DFT results

Task: estimate the DFT-PBEsol result for a (10$\bar{1}$0) slab of Sc$_2$Fe$_3$Si in P6$_3$/mmc, no. 194 (slab thickness = 12.7 Å).
Answer: work function Φ 3.55 eV

Q: What does hybrid DFT (HSE06) give for the (010) surface of Ca2N2I in C2/c (6.1 Å film) (remark: doubtful: this k-mesh is coarse for a metal)?
A: The work function Φ is 2.34 eV.

Task: estimate the hybrid DFT (HSE06) result for a (010) slab of NiAgCu$_2$Al$_6$ in Cm, no. 8 (slab thickness = 4.1 Å).
Answer: work function Φ 4.54 eV

Q: What does HSE12 give for a (010) slab of La$_2$Ni$_2$Ga in C2/c, no. 15 (slab thickness = 11.0 Å)?
A: The work function Φ is 2.96 eV.

Task: estimate the SG4 result for the (010) surface of TiAl2 in Pmmn (9.4 Å film).
Answer: work function Φ 3.93 eV

Q: What does rev-vdW-DF2 give for a (110)-oriented film of HfAl (thickness of about 12 Å, with substitution of the outermost Hf by Zr)?
A: The work function Φ is 3.29 eV.

Task: estimate the DFT-PBEsol result for a (110) slab of MgNiN in P4/mmm, no. 123 (slab thickness = 13.2 Å).
Answer: work function Φ 4.10 eV

Q: What does hybrid DFT (HSE06) give for a (100) slab of Mg$_4$PdAl in I422, no. 97 (slab thickness = 16.8 Å)?
A: The work function Φ is 3.52 eV.

Task: estimate the hybrid DFT (HSE06) result for a (110)-oriented film of Sc$_2$ZnGa (thickness of about 9 Å, with substitution of the outermost Ga by Al).
Answer: work function Φ 3.91 eV

Task: estimate the DFT (r2SCAN) result for a (10$\bar{1}$0) slab of TiCoAl in P$\bar{6}$2m, no. 189 (slab thickness = 19.9 Å) (remark: doubtful: the cells may differ in a second way, such as a distortion that only some of them made, so their differences needn't come from the stated change).
Answer: work function Φ 4.40 eV

Task: estimate the hybrid DFT (HSE06) result for the (010) surface of ScZrZn2 in Cmcm (4.7 Å film).
Answer: work function Φ 3.41 eV

Q: What does HISS give for the (110) surface of Sc4Zr5 in I4/mmm (6.7 Å film)?
A: The work function Φ is 3.15 eV.